Relaxed structures from a DFT study of these cases:
- C on Ga's site with added H near the interface of Si3N4 on the polar faces of GaN
- C on Ga's site near the interface of Si3N4 on the polar faces of GaN

They can include metastable forms and reference structures, such as a clean host or a free molecule. Learned potentials proposed many of the starting structures, and made any amorphous part.

A periodic cell (CGa74H21N146Si50, net moment 1 μB), relaxed in r2SCAN:
292
Lattice="11.4786 0 0 -0.4415 11.4701 0 -0.2932 -0.2245 23.9293" pbc="T T T"
H 7.225 10.311 0.02
N 10.159 1.235 0.444
N 0.036 6.625 0.519
N 9.181 4.403 0.684
N 10.541 9.649 0.739
N 6.989 1.968 0.807
N 3.836 2.713 0.844
N 0.76 3.568 0.835
N 6.124 4.979 0.767
N 2.165 8.861 0.83
N 4.3 11.091 0.786
N 1.682 0.436 0.852
N 3.053 5.776 0.867
N 8.28 7.35 0.887
N 5.257 8.078 0.895
N 7.412 10.405 1.008
Ga 10.12 7.842 1.245
Ga 8.738 2.496 1.251
Ga 9.23 10.972 1.299
Ga 0.399 1.684 1.363
Ga 5.687 3.173 1.415
Ga 10.948 4.878 1.408
Ga 7.84 5.559 1.45
Ga 4.747 6.261 1.418
Ga 1.779 7.032 1.352
Ga 0.836 10.184 1.379
Ga 6.525 0.275 1.451
Ga 3.37 0.902 1.463
Ga 2.579 4.086 1.466
Ga 6.995 8.614 1.547
Ga 3.915 9.339 1.496
N 10.103 7.843 3.19
N 0.352 1.748 3.344
N 8.799 2.495 3.273
N 10.963 4.841 3.333
N 1.682 7.095 3.345
N 9.224 10.924 3.287
N 6.533 0.194 3.404
N 3.465 0.947 3.417
N 5.652 3.266 3.379
N 2.564 4.007 3.41
N 7.878 5.553 3.375
N 4.806 6.318 3.391
N 3.914 9.361 3.417
N 0.804 10.117 3.361
N 7.014 8.605 3.457
Ga 10.517 9.595 3.922
Ga 1.667 0.444 3.993
Ga 10.093 1.218 3.993
Ga 7.011 1.996 3.961
Ga 3.894 2.739 4.034
Ga 0.793 3.522 4.001
Ga 9.21 4.261 3.973
Ga 6.105 5.04 4.023
Ga 3.009 5.815 3.985
Ga -0.084 6.634 3.956
Ga 8.395 7.343 3.957
Ga 2.123 8.864 4.017
Ga 7.459 10.425 3.999
Ga 5.242 8.082 4.06
Ga 4.343 11.159 4.06
N 7.008 1.99 5.929
N 9.214 4.258 5.921
N -0.325 6.833 5.929
N 8.689 7.438 5.92
N 10.444 9.274 5.915
N 7.463 10.411 5.948
N 1.634 0.412 5.968
N 10.102 1.141 5.958
N 3.889 2.756 5.984
N 0.767 3.573 5.958
N 6.154 5.086 5.964
N 2.957 5.847 5.952
N 5.302 8.094 5.993
N 2.145 8.883 5.963
N 4.343 11.162 6
C 10.098 7.852 6.185
Ga 6.564 0.208 6.604
Ga 3.424 0.953 6.622
Ga 0.362 1.743 6.629
Ga 8.774 2.46 6.588
Ga 5.685 3.265 6.591
Ga 2.556 4.046 6.606
Ga 10.922 4.874 6.602
Ga 7.963 5.596 6.571
Ga 4.77 6.319 6.602
Ga 1.624 7.144 6.608
Ga 7.108 8.626 6.59
Ga 3.925 9.367 6.617
Ga 0.764 10.066 6.643
Ga 9.229 10.795 6.629
N 8.766 2.506 8.532
N 5.674 3.25 8.536
N 10.99 4.826 8.535
N 7.894 5.594 8.491
N 4.784 6.297 8.541
N 1.702 7.099 8.532
N 7.016 8.626 8.516
N 3.897 9.357 8.549
N 6.556 0.196 8.559
N 3.447 0.974 8.57
N 0.39 1.745 8.592
N 2.575 4.031 8.556
N 0.813 10.156 8.593
N 9.229 10.909 8.569
N 10.12 7.945 8.758
Ga 9.209 4.318 9.132
Ga 6.14 5.036 9.147
Ga 8.388 7.382 9.146
Ga 5.25 8.088 9.138
Ga 10.089 1.228 9.193
Ga 6.998 1.986 9.186
Ga 3.899 2.762 9.208
Ga 0.826 3.537 9.237
Ga 3.004 5.816 9.196
Ga -0.084 6.651 9.165
Ga 2.131 8.866 9.231
Ga 7.458 10.397 9.196
Ga 4.322 11.145 9.174
Ga 1.705 0.45 9.278
Ga 10.547 9.666 9.326
N 10.063 1.247 11.132
N 9.199 4.344 11.053
N 6.144 4.987 11.098
N 3.012 5.808 11.14
N -0.036 6.617 11.097
N 8.319 7.369 11.073
N 5.247 8.054 11.073
N 4.281 11.097 11.107
N 6.995 1.964 11.151
N 3.898 2.762 11.162
N 0.829 3.528 11.233
N 2.145 8.838 11.185
N 7.438 10.398 11.16
N 1.725 0.433 11.26
N 10.564 9.77 11.378
Ga 6.482 0.157 11.711
Ga 8.777 2.568 11.697
Ga 10.965 4.866 11.668
Ga 7.867 5.624 11.73
Ga 4.803 6.256 11.699
Ga 10.094 7.898 11.708
Ga 6.998 8.591 11.717
Ga 0.354 1.712 11.845
Ga 5.669 3.222 11.766
Ga 1.682 7.05 11.832
Ga 3.932 9.285 11.75
Ga 3.494 0.97 11.854
Ga 2.604 4.057 11.916
Ga 9.136 11.006 11.89
Ga 0.928 10.111 12.028
H 3.781 1.125 13.438
H 0.211 1.52 13.384
N 6.103 -0.013 13.542
N 8.942 2.946 13.553
N 10.79 5.19 13.6
N 8.073 5.768 13.649
N 5.014 6.099 13.597
N 9.998 7.81 13.625
N 6.982 8.286 13.607
N 4.062 8.675 13.747
N 2.951 4.268 13.795
N 1.408 7.122 13.754
N 9.023 -0.009 13.94
N 5.58 3.131 13.857
H -0.02 4.526 14.019
N 1.581 9.813 13.969
H 6.552 3.379 14.08
Si 9.146 4.567 14.091
Si 8.405 7.416 14.147
H 4.266 9.613 14.127
Si 5.497 7.605 14.198
Si 4.558 4.644 14.35
Si -0.22 6.833 14.262
H 0.447 2.651 14.454
Si 2.388 8.331 14.488
H 9.321 10.961 14.486
Si 5.592 1.32 14.566
Si 6.957 11.165 14.618
Si 8.829 1.709 14.713
N 0.553 3.386 15.158
N 7.248 1.366 15.278
Si 2.177 3.896 15.264
Si 0.898 10.59 15.257
N 1.519 0.798 15.506
N 10.672 10.633 15.68
N 3.37 2.727 15.845
N 9.2 4.313 15.759
N 4.654 0.446 15.901
N 10.093 1.826 15.912
N 5.694 7.638 15.911
N 8.472 7.854 15.858
N 6.588 10.166 15.929
N -0.386 6.781 16.017
N 4.711 4.822 16.083
Si 10.614 3.448 16.177
N 2.807 8.034 16.179
Si -0.104 0.795 16.28
Si 3.021 1.165 16.277
H 9.044 5.106 16.367
N 1.956 5.244 16.397
Si 7.04 8.579 16.44
Si 9.807 7.576 16.897
Si 4.379 7.918 16.907
N 1.292 10.023 16.902
Si 5.271 10.856 16.917
Si 4.541 3.33 16.976
H 6.422 2.045 17.061
Si 0.503 5.744 17.15
Si 3.452 5.383 17.2
Si -0.362 10.189 17.301
N 4.252 9.569 17.537
N 11.076 4.199 17.616
Si 2.514 9.16 17.604
N 5.698 2.349 17.719
H 6.812 6.034 17.837
N 2.598 1.338 17.928
N 10.306 8.906 17.944
N -0.144 0.307 18.005
N 9.399 6.426 18.09
N 4.069 6.685 18.104
N 6.857 0.111 18.175
N 3.501 3.99 18.197
N 7.088 8.757 18.155
H 2.047 0.599 18.337
H 8.747 2.128 18.645
N 0.609 6.736 18.588
Si 7.929 5.981 18.794
Si 2.675 2.719 18.933
Si 7.374 10.35 18.882
N 9.642 2.195 19.124
Si 10.063 3.876 19.052
Si 5.918 1.264 19.151
N 8.356 4.417 19.339
N 2.112 8.84 19.34
Si 10.363 0.675 19.418
Si 10.57 6.501 19.37
N 8.98 10.661 19.508
Si 10.113 9.286 19.646
Si 6.503 8.115 19.719
Si 4.279 6.265 19.825
Si 1.61 7.256 19.938
N 4.98 -0.075 19.958
N 1.299 3.014 19.962
N 3.811 2.291 20.126
N 10.931 4.967 20.076
N 5.43 4.891 20.173
N 7.5 6.851 20.248
N 2.569 5.847 20.271
N 9.904 7.76 20.319
N 4.896 7.913 20.277
N 6.64 9.745 20.32
N 6.401 2.464 20.372
Si 7.115 4.029 20.437
N 2.145 0.308 20.512
Si 1.13 4.641 20.605
N -0.026 9.878 20.604
Si 1.72 10.052 20.587
Si 3.778 0.731 20.799
Si 4.896 3.357 20.758
Si 4.783 9.727 20.807
N 10.99 0.928 21.137
Si 1.132 1.588 21.053
H -0.385 10.694 21.117
Si 8.696 7.363 21.466
H 0.17 8.222 21.519
N 0.711 7.357 21.558
N 3.139 9.866 21.684
Si 7.263 10.085 21.917
N 8.366 0.276 22.15
N 7.361 4.294 22.178
N 0.781 4.817 22.315
N 8.207 8.736 22.32
N 4.515 3.628 22.417
N 9.549 6.016 22.358
N 5.532 10.139 22.411
H 7.563 0.817 22.495
N 4.078 0.931 22.478
Si 9.804 1.255 22.495
N 1.675 2.289 22.54
N 10.12 3.029 22.52
H 5.492 6.115 22.568
Si -0.157 6.224 22.631
Si 8.968 4.39 22.834
Si 5.783 4.716 22.943
Si 3.427 2.397 23.049
Si 0.382 3.344 23.04
Si 4.051 10.82 22.962
H 10.196 9.449 23.647
H 1.935 8.64 23.737
H 7.892 7.272 23.807
H 4.999 7.906 23.805

A periodic cell (CGa74H21N146Si50, charge +1), relaxed in r2SCAN:
292
Lattice="11.4786 0 0 -0.4415 11.4701 0 -0.2932 -0.2245 23.9293" pbc="T T T"
H 7.299 10.257 0.05
N 10.159 1.227 0.464
N 0.034 6.628 0.545
N 9.184 4.408 0.708
N 6.993 1.965 0.815
N 3.836 2.712 0.849
N 6.132 4.982 0.783
N 10.543 9.639 0.785
N 4.301 11.087 0.786
N 1.679 0.425 0.886
N 0.758 3.572 0.851
N 3.048 5.784 0.904
N 8.294 7.351 0.926
N 5.275 8.079 0.924
N 2.16 8.856 0.872
N 7.429 10.391 1.043
Ga 8.742 2.494 1.252
Ga 10.128 7.836 1.297
Ga 9.243 10.967 1.34
Ga 6.531 0.265 1.437
Ga 0.398 1.685 1.371
Ga 5.689 3.171 1.413
Ga 10.952 4.886 1.436
Ga 4.751 6.261 1.426
Ga 1.766 7.028 1.39
Ga 0.83 10.178 1.422
Ga 3.375 0.899 1.463
Ga 2.58 4.082 1.473
Ga 7.846 5.564 1.48
Ga 3.921 9.337 1.5
Ga 7.01 8.603 1.598
N 8.802 2.49 3.28
N 10.104 7.841 3.257
N 9.238 10.905 3.342
N 6.534 0.188 3.4
N 3.467 0.942 3.42
N 0.351 1.749 3.355
N 5.654 3.264 3.381
N 2.565 4 3.419
N 10.965 4.859 3.376
N 7.887 5.568 3.42
N 4.806 6.315 3.402
N 1.66 7.087 3.399
N 3.918 9.357 3.424
N 0.787 10.108 3.415
N 7.032 8.589 3.514
Ga 1.669 0.447 3.994
Ga 10.096 1.218 4.002
Ga 7.01 1.99 3.953
Ga 3.897 2.733 4.032
Ga 0.796 3.52 4.006
Ga 9.21 4.252 3.981
Ga 6.103 5.035 4.027
Ga 3.009 5.806 3.987
Ga -0.102 6.646 4.048
Ga 8.42 7.345 4.05
Ga 2.131 8.861 4.028
Ga 10.514 9.571 4.008
Ga 7.454 10.427 4.011
Ga 5.24 8.075 4.068
Ga 4.345 11.156 4.057
N 7.004 1.986 5.926
N 9.211 4.245 5.931
N 1.639 0.415 5.972
N 10.102 1.146 5.967
N 3.889 2.748 5.984
N 0.774 3.559 5.964
N 6.145 5.074 5.969
N 2.965 5.832 5.956
N 5.29 8.087 6.001
N 2.156 8.88 5.972
N 7.452 10.416 5.958
N 4.34 11.16 6
N -0.317 6.825 6.068
N 8.68 7.437 6.059
N 10.449 9.287 6.055
Ga 6.553 0.213 6.603
Ga 3.427 0.952 6.621
Ga 0.365 1.737 6.629
Ga 8.764 2.449 6.585
Ga 5.679 3.254 6.59
Ga 2.561 4.033 6.606
Ga 10.924 4.835 6.604
Ga 7.944 5.561 6.571
Ga 4.769 6.308 6.602
Ga 1.661 7.136 6.605
C 10.1 7.86 6.587
Ga 7.076 8.638 6.588
Ga 3.929 9.369 6.616
Ga 0.793 10.079 6.635
Ga 9.21 10.821 6.626
N 10.098 7.867 8.161
N 8.758 2.481 8.53
N 5.664 3.236 8.535
N 10.983 4.786 8.532
N 7.879 5.555 8.487
N 4.779 6.287 8.54
N 1.713 7.093 8.526
N 7.001 8.628 8.51
N 3.899 9.354 8.547
N 6.545 0.193 8.557
N 3.438 0.961 8.571
N 0.385 1.727 8.592
N 2.572 4.018 8.555
N 0.818 10.134 8.583
N 9.209 10.893 8.564
Ga -0.073 6.608 9.046
Ga 8.352 7.351 9.028
Ga 9.199 4.284 9.123
Ga 6.12 5.015 9.149
Ga 5.236 8.076 9.136
Ga 10.087 1.219 9.194
Ga 6.987 1.978 9.189
Ga 3.894 2.748 9.215
Ga 0.833 3.512 9.24
Ga 3.007 5.797 9.196
Ga 2.146 8.857 9.225
Ga 10.544 9.665 9.209
Ga 7.433 10.398 9.194
Ga 4.315 11.142 9.179
Ga 1.701 0.441 9.28
N 9.197 4.336 11.034
N -0.081 6.66 10.974
N 8.376 7.388 10.951
N 10.063 1.239 11.126
N 6.992 1.963 11.15
N 6.143 4.99 11.094
N 2.999 5.806 11.134
N 5.251 8.045 11.063
N 7.425 10.396 11.148
N 4.275 11.096 11.108
N 1.709 0.428 11.25
N 3.895 2.759 11.165
N 0.824 3.535 11.227
N 2.154 8.836 11.167
N 10.552 9.728 11.247
Ga 10.958 4.886 11.617
Ga 6.472 0.159 11.718
Ga 8.773 2.562 11.692
Ga 7.88 5.634 11.679
Ga 4.794 6.252 11.7
Ga 10.093 7.903 11.713
Ga 7.011 8.578 11.671
Ga 3.941 9.284 11.75
Ga 0.349 1.716 11.847
Ga 5.667 3.221 11.774
Ga 1.662 7.057 11.785
Ga 9.127 10.994 11.849
Ga 3.482 0.965 11.865
Ga 2.603 4.055 11.923
Ga 0.93 10.103 11.991
H 3.711 1.106 13.437
H 0.216 1.52 13.382
N 6.105 0.004 13.547
N 8.956 2.952 13.535
N 10.802 5.211 13.55
N 8.096 5.785 13.592
N 5.017 6.1 13.591
N 10.001 7.83 13.605
N 6.99 8.277 13.56
N 1.399 7.129 13.708
N 4.062 8.684 13.727
N 2.955 4.276 13.792
N 9.034 -0.011 13.916
N 5.583 3.133 13.861
N 1.558 9.814 13.941
H -0.003 4.546 13.966
H 6.556 3.385 14.079
Si 9.159 4.578 14.054
Si 8.405 7.424 14.133
H 4.265 9.618 14.117
Si -0.215 6.842 14.249
Si 5.501 7.61 14.18
H 0.449 2.664 14.441
Si 4.559 4.649 14.354
Si 2.382 8.335 14.464
H 9.331 10.964 14.47
Si 5.618 1.333 14.587
Si 6.969 11.171 14.611
Si 8.848 1.715 14.7
N 0.551 3.411 15.133
Si 0.893 10.598 15.242
N 7.273 1.373 15.275
Si 2.176 3.906 15.261
N 1.523 0.805 15.501
N 9.212 4.34 15.721
N 10.669 10.646 15.67
N 3.369 2.738 15.844
N 8.471 7.857 15.84
N 4.664 0.462 15.9
N 10.104 1.84 15.899
N 5.698 7.65 15.89
N 6.596 10.171 15.919
N -0.385 6.79 15.999
N 4.713 4.83 16.083
Si 10.616 3.466 16.159
N 2.807 8.039 16.15
Si -0.1 0.805 16.279
Si 3.023 1.176 16.276
H 9.041 5.123 16.338
N 1.955 5.255 16.39
Si 7.043 8.585 16.437
Si 9.806 7.582 16.889
Si 4.377 7.923 16.887
N 1.288 10.02 16.882
Si 5.275 10.861 16.915
Si 4.54 3.338 16.98
H 6.431 2.064 17.073
Si 0.502 5.752 17.144
Si 3.448 5.39 17.199
Si -0.364 10.194 17.29
N 4.249 9.572 17.518
N 11.071 4.209 17.604
Si 2.512 9.163 17.592
N 5.698 2.36 17.723
H 6.809 6.038 17.838
N 2.599 1.347 17.927
N 10.301 8.912 17.933
N -0.143 0.312 17.999
N 9.397 6.431 18.08
N 4.065 6.697 18.094
N 7.088 8.762 18.15
N 6.854 0.115 18.172
N 3.497 3.998 18.197
H 2.053 0.605 18.338
N 0.605 6.746 18.581
H 8.745 2.133 18.652
Si 7.928 5.986 18.793
Si 2.675 2.726 18.938
Si 7.374 10.356 18.88
Si 10.064 3.881 19.048
N 9.647 2.201 19.119
Si 5.917 1.27 19.154
N 8.357 4.422 19.34
N 2.11 8.847 19.33
Si 10.365 0.679 19.416
Si 10.567 6.507 19.366
N 8.981 10.667 19.503
Si 10.112 9.29 19.639
Si 6.503 8.12 19.717
Si 4.277 6.273 19.822
Si 1.607 7.265 19.935
N 4.98 -0.07 19.958
N 1.3 3.021 19.969
N 3.812 2.299 20.13
N 10.931 4.973 20.073
N 5.428 4.899 20.177
N 7.5 6.856 20.247
N 2.565 5.856 20.268
N 9.9 7.765 20.316
N 4.895 7.919 20.27
N 6.642 9.748 20.32
N 6.403 2.47 20.376
Si 7.118 4.035 20.442
N 2.143 0.316 20.513
Si 1.127 4.648 20.611
N -0.027 9.884 20.593
Si 1.719 10.059 20.58
Si 3.777 0.737 20.801
Si 4.898 3.364 20.764
Si 4.782 9.729 20.805
N 10.987 0.934 21.14
Si 1.13 1.594 21.059
H -0.388 10.694 21.112
Si 8.695 7.368 21.471
H 0.163 8.227 21.52
N 0.706 7.364 21.561
N 3.137 9.869 21.679
Si 7.258 10.087 21.922
N 8.364 0.277 22.159
N 7.364 4.3 22.187
N 0.777 4.822 22.325
N 8.203 8.738 22.331
N 4.519 3.632 22.427
N 9.55 6.024 22.371
N 5.53 10.137 22.413
H 7.56 0.822 22.493
N 4.076 0.932 22.482
Si 9.804 1.253 22.5
N 10.117 3.029 22.54
N 1.67 2.291 22.552
H 5.493 6.12 22.583
Si -0.158 6.232 22.642
Si 8.969 4.396 22.85
Si 5.789 4.721 22.954
Si 4.049 10.818 22.959
Si 3.428 2.4 23.053
Si 0.379 3.349 23.052
H 10.197 9.431 23.692
H 7.916 7.281 23.845
H 5.039 7.914 23.834
H 1.91 8.631 23.777

A periodic cell (CGa74H21N146Si50, charge +2, net moment 1 μB), relaxed in r2SCAN:
292
Lattice="11.4786 0 0 -0.4415 11.4701 0 -0.2932 -0.2245 23.9293" pbc="T T T"
H 7.307 10.24 0.059
N 10.165 1.213 0.466
N 0.045 6.611 0.543
N 9.187 4.394 0.704
N 7 1.953 0.813
N 3.847 2.695 0.85
N 0.774 3.547 0.841
N 6.153 4.97 0.787
N 10.546 9.616 0.807
N 4.307 11.078 0.789
N 1.688 0.402 0.884
N 3.07 5.759 0.937
N 8.314 7.344 0.948
N 5.29 8.072 0.925
N 2.172 8.85 0.855
N 7.433 10.382 1.051
Ga 8.747 2.482 1.257
Ga 10.149 7.812 1.338
Ga 9.248 10.952 1.348
Ga 6.535 0.256 1.442
Ga 0.405 1.66 1.369
Ga 5.701 3.159 1.421
Ga 10.96 4.852 1.423
Ga 4.798 6.255 1.427
Ga 1.772 7.032 1.374
Ga 0.833 10.159 1.429
Ga 3.379 0.881 1.469
Ga 2.581 4.035 1.48
Ga 7.868 5.556 1.496
Ga 3.929 9.329 1.502
Ga 7.025 8.595 1.613
N 0.36 1.712 3.349
N 8.804 2.481 3.283
N 10.982 4.796 3.333
N 1.72 7.063 3.34
N 10.148 7.796 3.302
N 6.532 0.183 3.405
N 3.465 0.926 3.425
N 5.666 3.259 3.386
N 2.581 3.984 3.413
N 7.912 5.574 3.443
N 4.832 6.301 3.389
N 3.92 9.346 3.425
N 0.78 10.079 3.432
N 9.235 10.89 3.356
N 7.043 8.584 3.532
Ga 1.67 0.417 4.006
Ga 10.1 1.211 3.998
Ga 7.017 1.984 3.96
Ga 3.911 2.715 4.036
Ga 0.81 3.481 4.004
Ga 9.235 4.246 3.985
Ga 6.129 5.027 4.037
Ga 3.041 5.784 3.994
Ga 2.132 8.829 4.027
Ga 10.501 9.546 4.009
Ga 7.448 10.428 4.02
Ga -0.017 6.551 4.056
Ga 8.446 7.356 4.066
Ga 5.242 8.066 4.064
Ga 4.344 11.143 4.062
N 7.008 1.99 5.934
N 9.239 4.261 5.935
N 3.073 5.776 5.949
N 0.011 6.494 5.934
N 1.634 0.358 5.985
N 10.096 1.174 5.967
N 3.911 2.718 5.987
N 0.828 3.444 5.956
N 6.191 5.074 5.979
N 5.257 8.083 6
N 2.129 8.838 5.972
N 7.423 10.438 5.971
N 4.328 11.144 6.005
N 8.651 7.539 6.125
N 10.347 9.316 6.122
Ga 6.522 0.234 6.612
Ga 3.417 0.934 6.624
Ga 0.381 1.693 6.639
Ga 8.764 2.482 6.588
Ga 5.686 3.256 6.593
Ga 2.582 4.004 6.594
Ga 11.02 4.783 6.555
Ga 7.975 5.556 6.6
Ga 4.806 6.288 6.614
Ga 1.702 7.035 6.56
Ga 6.973 8.693 6.615
Ga 3.887 9.358 6.617
Ga 0.787 10.04 6.665
Ga 9.143 10.922 6.655
C 9.759 8.19 6.758
N 9.968 7.989 8.152
N 8.744 2.498 8.536
N 5.653 3.243 8.542
N 10.972 4.786 8.517
N 7.868 5.566 8.507
N 1.704 7.095 8.511
N 6.957 8.649 8.53
N 6.522 0.205 8.568
N 3.422 0.962 8.577
N 0.373 1.724 8.606
N 2.565 4.016 8.554
N 4.773 6.291 8.555
N 3.872 9.359 8.551
N 0.795 10.133 8.605
N 9.177 10.929 8.585
Ga -0.07 6.597 9.003
Ga 9.198 4.295 9.124
Ga 8.281 7.359 9.066
Ga 10.072 1.249 9.212
Ga 6.976 1.987 9.194
Ga 3.883 2.748 9.214
Ga 0.825 3.516 9.236
Ga 6.106 5.016 9.163
Ga 2.994 5.794 9.193
Ga 5.198 8.083 9.154
Ga 2.125 8.849 9.228
Ga 7.406 10.417 9.215
Ga 4.295 11.143 9.186
Ga 1.691 0.445 9.293
Ga 10.521 9.726 9.254
N -0.107 6.677 10.944
N 9.182 4.345 11.038
N 8.348 7.397 10.973
N 10.05 1.251 11.142
N 6.128 4.994 11.109
N 2.982 5.806 11.142
N 5.23 8.049 11.08
N 4.26 11.098 11.117
N 6.98 1.968 11.157
N 3.883 2.759 11.173
N 0.812 3.544 11.231
N 2.136 8.84 11.173
N 7.411 10.403 11.163
N 1.696 0.432 11.265
N 10.531 9.744 11.268
Ga 10.942 4.898 11.606
Ga 6.457 0.165 11.721
Ga 8.759 2.573 11.699
Ga 7.865 5.637 11.691
Ga 4.778 6.255 11.706
Ga 10.075 7.912 11.712
Ga 6.987 8.591 11.688
Ga 5.656 3.223 11.775
Ga 1.64 7.063 11.774
Ga 3.921 9.289 11.76
Ga 3.47 0.964 11.873
Ga 0.336 1.726 11.857
Ga 2.592 4.053 11.91
Ga 9.108 11.01 11.872
Ga 0.916 10.108 12
H 3.711 1.11 13.445
H 0.207 1.538 13.394
N 8.939 2.956 13.544
N 10.786 5.217 13.543
N 6.106 -0.001 13.551
N 8.078 5.787 13.604
N 4.996 6.102 13.603
N 9.99 7.83 13.605
N 6.977 8.28 13.573
N 1.393 7.114 13.708
N 4.049 8.683 13.737
N 2.967 4.259 13.812
N 9.035 -0.012 13.923
N 5.583 3.13 13.877
N 1.542 9.801 13.947
H -0.019 4.549 13.953
H 6.561 3.377 14.08
Si 9.146 4.582 14.061
Si 8.395 7.427 14.14
H 4.251 9.617 14.129
Si 5.489 7.616 14.191
Si -0.229 6.841 14.251
H 0.444 2.68 14.44
Si 4.584 4.645 14.373
Si 2.373 8.328 14.47
H 9.334 10.965 14.478
Si 5.63 1.327 14.586
Si 6.97 11.164 14.615
Si 8.846 1.715 14.705
N 0.539 3.427 15.134
Si 0.885 10.595 15.246
N 7.273 1.366 15.282
Si 2.151 3.93 15.287
N 1.521 0.805 15.498
N 9.204 4.348 15.728
N 10.662 10.649 15.675
N 8.467 7.858 15.846
N 4.661 0.478 15.897
N 10.102 1.846 15.902
N 3.338 2.764 15.867
N 5.692 7.647 15.898
N 6.589 10.168 15.923
N -0.391 6.793 16.001
N 4.723 4.83 16.097
Si 10.605 3.473 16.166
N 2.8 8.036 16.157
Si -0.106 0.807 16.283
Si 3.021 1.173 16.266
H 9.033 5.131 16.345
N 1.954 5.27 16.402
Si 7.038 8.583 16.444
Si 9.801 7.584 16.895
Si 4.372 7.928 16.894
N 1.283 10.022 16.885
Si 5.274 10.865 16.918
Si 4.554 3.345 16.995
H 6.438 2.063 17.078
Si 3.45 5.398 17.21
Si 0.492 5.76 17.152
Si -0.369 10.195 17.297
N 4.24 9.58 17.513
N 11.072 4.212 17.609
Si 2.504 9.165 17.597
N 5.7 2.355 17.726
H 6.811 6.036 17.842
N 2.603 1.349 17.919
N 10.299 8.912 17.939
N -0.139 0.315 18.003
N 9.398 6.432 18.087
N 4.068 6.7 18.101
N 6.855 0.113 18.173
N 3.496 3.995 18.196
N 7.085 8.76 18.155
H 2.016 0.62 18.303
N 0.602 6.747 18.587
H 8.743 2.134 18.669
Si 7.929 5.983 18.797
Si 2.675 2.719 18.944
Si 7.375 10.353 18.886
N 9.65 2.2 19.124
Si 10.066 3.879 19.054
Si 5.919 1.263 19.163
N 8.362 4.42 19.342
N 2.111 8.844 19.331
Si 10.366 0.678 19.423
Si 10.566 6.509 19.376
N 8.982 10.667 19.505
Si 10.112 9.29 19.646
Si 6.507 8.117 19.724
Si 4.282 6.275 19.83
Si 1.608 7.263 19.939
N 4.985 -0.076 19.959
N 1.302 3.017 19.969
N 3.82 2.293 20.126
N 10.939 4.972 20.079
N 5.428 4.894 20.174
N 2.568 5.852 20.267
N 7.502 6.851 20.253
N 9.898 7.765 20.325
N 4.898 7.917 20.276
N 6.647 9.745 20.325
N 6.406 2.466 20.377
Si 7.124 4.029 20.443
N 2.148 0.312 20.502
Si 1.135 4.645 20.613
N -0.023 9.879 20.598
Si 1.721 10.056 20.581
Si 3.781 0.729 20.8
Si 4.902 3.36 20.768
Si 4.785 9.724 20.811
N 10.992 0.927 21.142
Si 1.135 1.584 21.058
H -0.385 10.687 21.121
Si 8.694 7.363 21.481
H 0.169 8.223 21.526
N 0.708 7.357 21.562
N 3.138 9.866 21.679
Si 7.26 10.082 21.929
N 8.367 0.271 22.163
N 7.371 4.291 22.185
N 0.789 4.816 22.33
N 8.202 8.731 22.342
N 4.524 3.627 22.433
N 9.553 6.014 22.372
N 5.532 10.129 22.416
H 7.565 0.815 22.505
N 4.084 0.924 22.479
Si 9.808 1.242 22.506
N 1.682 2.281 22.546
N 10.127 3.02 22.54
H 5.499 6.108 22.59
Si -0.157 6.225 22.645
Si 8.974 4.385 22.851
Si 0.388 3.334 23.046
Si 5.803 4.709 22.958
Si 4.052 10.811 22.963
Si 3.437 2.387 23.053
H 10.192 9.396 23.714
H 5.064 7.919 23.836
H 1.92 8.652 23.761
H 7.946 7.278 23.867
